We ran r²SCAN on molybdenum substituted for silicon at the (101) twin boundary in MnP-structured NiSi (1.98 solute atoms per nm²) (remark: a lower structure may exist) and found that its min. Mo-Ni interatomic distance, d_min is 2.40 Å, its min. Mo-Si interatomic distance, d_min is 2.81 Å, its Bader charge on the molybdenum solute is 0.83 e and its normal expansion relative to the clean grain boundary is 0.03 Å.